Calculated properties

| Compound | Space group | System | Theory | Remark | Result |
|---|---|---|---|---|---|
| LaHO₂ | #11 | on the lattice of TbHO2 | PBEsol | doubtful | hole conductivity effective mass (directional harmonic mean) 2.643 mₑ |
| SrHSeBr | #186 | - | AM05 | - | hole conductivity effective mass (directional harmonic mean) 1.334 mₑ; polycrystalline shear modulus in the Voigt-Reuss-Hill approximation 4.22 GPa; E_VRH 11.79 GPa; elastic stiffness constant C11 25.87 GPa; elastic stiffness constant C12 23.02 GPa |
| YIn2AlN4 | P4/mmm | - | SCAN | - | hole conductivity effective mass (directional harmonic mean) 0.451 mₑ |
| LiBSe₂ | #122 | -1% uniaxial strain along [001] | PBEsol | - | hole conductivity effective mass (directional harmonic mean) 0.362 mₑ; median energy of optical excitations 5.758 eV; E(ε) − E(0) 0.223 meV atom⁻¹; uniaxial normal stress (compression negative) -0.305 GPa |
| X2 phase Y₂SiO₅ | - | +1% biaxial strain in the (001) plane | r2SCAN | doubtful | hole conductivity effective mass (directional harmonic mean) 2.152 mₑ |
| C6H6AlIO2 | P-1 | at 1 GPa | HSE06+D3 | doubtful | hole conductivity effective mass (directional harmonic mean) 2.797 mₑ |
| W3S2Se4 | P3m1 | +1.5% uniaxial strain along [11-20], other dimensions held | HLE16 | - | hole conductivity effective mass (directional harmonic mean) 0.802 mₑ |
| MgZn₇O₈ | #8 | +1.6% biaxial strain in the (100) plane | r2SCAN | - | hole conductivity effective mass (directional harmonic mean) 0.675 mₑ; E(ε) − E(0) 3.467 meV atom⁻¹; mean in-plane stress σ_∥ (positive = tensile) 2.946 GPa |